DFT results

LaRu3B2 [P6/mmm] was studied in DFT-r2SCAN, where its mass per unit volume equals 9.46 g/cm3, its E_hull (compound itself excluded from the hull) equals 50 meV/atom, its E_coh equals 6.31 eV per atom and its DOS(EF) equals 0.62 per eV per atom.

Within DFT-r2SCAN, PdBa [Pm-3m] is found to have a mass per unit volume of 6.97 g/cm3, an E_hull (compound itself excluded from the hull) of 78 meV/atom, an E_coh of 3.58 eV per atom and a DOS(EF) of 0.05 per eV per atom.